DFT results

Lu-substituted wurtzite AlN (33.3% cation-site substitution), (0001) film at -2% biaxial strain, one quasi-random Al32Lu16N48 cell / DFT (LDA) (remark: the same calculation in r2SCAN+rVV10 missed its lab check) / thickness coupling coefficient kt²: 9.9 %
wurtzite Al0.67Sc0.33N with Gd on 4.17% of the cation sites, stress-free, one quasi-random Al30Sc16Gd2N48 cell / DFT-r2SCAN (remark: not checked against measurements) / a-axis lattice constant: 3.298 Å / unit-cell dimension along the c axis: 5.032 Å
surface dissociation step Hf(CH₃)₂* + * → Hf(CH₂)(CH₃)* + H* on Hf/N-terminated HfN(100) / rev-vdW-DF2 (remark: this method missed its lab check; the program warned about an electronic state; the barrier may be too low, as DFT didn't follow the whole path) / barrier height from the adsorbed reactant to the transition state: 0.72 eV
gaseous NiCpH⁻, anion of: (cyclopentadienyl)hydridonickel / ωB97M-V//ωB97X-D3(BJ) / GS spin multiplicity: 2
gaseous W(CH3N(CH3)NH)Cl4 / ωB97X-D3(BJ) / μ_tot: 8.11 D
Ge(OH)₂F-OSiH₃ + H2O (aqueous Ge–O cleavage, SiGe oxide cluster model), 3 further explicit waters, in pure water, associative path / ωB97M-V/C-PCM//B3LYP-D4 (remark: this method missed its lab check) / free energy of activation ΔG_act (25 °C, max. rise from reactants or any prior minimum): 26.2 kJ mol⁻¹ / log10 of the per-bond transition state theory rate in s⁻¹ at 25 °C in pure H2O: 8.2
interstitial O in amorphous Ga-Zn oxide (Ga:Zn = 1:1), at a site where it rests at charge 0 as a peroxide ion, with O bonded to Ga at 1.94 Å, Zn at 2.05 Å, Zn at 2.06 Å, and O bonded to Zn at 1.95 Å, Zn at 2.33 Å, Zn at 2.41 Å / DD-PBE0 (remark: a learned potential made the glass; not checked against measurements, and a related check on crystals missed; a single hole may be bound too weakly; one site in one model) / (0/1-) level's depth below the conduction band minimum: 1.60 eV / (1-/2-) level's depth below the conduction band minimum: 2.11 eV / (0/1-) level relative to the valence band maximum: 2.22 eV / (1-/2-) level relative to the valence band maximum: 1.71 eV
Al at the Σ9 (221)[1-10] symmetric tilt boundary in body-centred cubic Mo, 1.12 solute atoms per nm² / DFT-r2SCAN (remark: this method missed its lab check) / E_seg at the most stable site (reference: most stable site in bulk Mo, negative = bound): -0.60 eV
amorphous multicomponent oxide with In, Ga and Zn cations in a mole ratio of 4:2:3, O atom (bonded to 2 In and 2 Zn; 2.53 Å from the defect) at interstitial H (charge -1; as H on metal; nearest metals In at 1.8 Å, In at 2.1 Å, Zn at 2.5 Å, Ga at 2.5 Å and Zn at 3.2 Å) / LAK on r²SCAN geometries (remark: such values missed their lab check; a learned potential made the glass; usually not the lowest form at this charge) / ¹⁷O quadrupole coupling constant (C_Q): 2.55 MHz
one N atom replacing one O atom in a-InGaZnO₄ cooled at a rate of 3 K ps⁻¹, at an O site originally bonded to Ga at 1.84 Å, In at 2.06 Å, In at 2.12 Å, Fermi level at the conduction band minimum, against ½N2 and ½O2 / DFT-r2SCAN (remark: a learned potential made the glass; not checked against measurements, and a related check on crystals missed; one site in one model) / ΔEf (charge +1): 5.46 eV / ΔEf (charge -1): 3.96 eV
(10-10) surface of GaN with one OH group bound to each outermost gallium atom and one hydrogen atom to each outermost nitrogen atom, surface N atom (bonded to H and 3 Ga; donating an H bond to O; 1.7 Å below the surface's top heavy atom; one of 6 alike) / r²SCAN ΔSCF on r²SCAN+rVV10 geometries (remark: its lab check passed, but had no case like this) / N 1s BE (vs. E_vac, one-point calibration to experiment): 403.08 eV / XPS chemical shift of N 1s from the substrate component: 0.91 eV / initial-state term of ΔEB(N 1s) relative to the substrate line: 0.24 eV / final-state component of the N 1s CLS (referenced to the substrate line): 0.67 eV
the reaction TaBr5* + SiI3* → TaBr4* + SiBrI3* on Si-terminated TaSi2(10-12) / RPBE//rev-vdW-DF2 (remark: the barrier may be far too high, as the path may not begin at the reactant's lowest pose; only an estimate, as no saddle converged) / energy barrier measured from the isolated adsorbed reactants: 1.22 eV